Computed values

formula  space group  system  method  computed electronic band gap [eV]
Mo5Ru3Ni2  Cm  at 7.5 GPa  DFT (PBEsol)  0.00